First-principles data

According to PBEsol, orthorhombic Na2Mg2GeSe (Pmm2) has a density of states within about 0.2 eV of the Fermi level of 0.247 states/eV per atom.

According to optB88-vdW, BiMnTe3 (C2/m) has a net moment of 0.00 μB/atom.

According to GFN1-xTB (tight binding), trigonal In2GaAs3 (P3m1) has a volume of 26.1 Å³/atom.

At the PET-MAD-S 1.6 (machine-learned potential) level, monoclinic MgHfSi2O7 (C2) (under biaxial strain of +1.2% in the (010) plane) shows an energy relative to the unstrained cell of 2.473 meV/atom and a mean in-plane stress, positive in tension of 2.905 GPa.

According to LDA, orthorhombic In3AlP2N2 (Imm2) (remark: doubtful: it includes the strain energy of another functional's geometry) has an energy of formation of -0.30 eV/atom.

According to PBE+D3(BJ), TaMoAs2Cl2 (Cm) has a calculated band gap of 0.00 eV.

According to r2SCAN, zinc-blende GeC (ε = +3.6% along [111], all other strain components zero) has a static permittivity of 10.9.

At the HSE06@PBE level, monoclinic TaNbO5 (Pm) (under uniaxial strain of +1% in the [001] direction) shows a calculated smallest direct gap of 4.338 eV.

At the LDA level, NbReS4 (P-6m2) (remark: doubtful: it includes the strain energy of another functional's geometry) shows an energy of formation of -0.86 eV/atom.

According to LDA, In3P2As (I-4m2) has a lowest optical phonon at the zone centre (negative if imaginary) of 54.60 cm⁻¹.

At the HSE06 level, C3Si (P-4m2) (+2% biaxial strain in the (001) plane, other dimensions held) shows a calculated smallest direct gap of 2.760 eV.

At the PBEsol level, hexagonal Na2MgSn (P63/mmc) (under uniaxial strain of -1% in the [0001] direction) shows a mean transverse strain of 0.078 %.

According to r2SCAN, tetragonal Sr2HfTiO6 (I4/m) (remark: doubtful: it includes the strain energy of another functional's geometry) has an energy of formation of -3.54 eV/atom.

According to LDA, orthorhombic BAl3As4 (Amm2) (remark: doubtful: it includes the strain energy of another functional's geometry) has an energy of formation of -0.19 eV/atom.

At the PBE level, tetragonal YbTiWO6 (P4mm) (at the lattice parameters of YbSnWO6) shows a density of states within about 0.2 eV of the Fermi level of 0.737 states/eV per atom.

At the PET-MAD-S 1.6 (machine-learned potential) level, monoclinic Hf2ZrTiSi4 (Pm) (under +0.75% shear between [010] and [001]) shows an energy relative to the unstrained cell of 0.346 meV/atom and a shear stress of 0.936 GPa.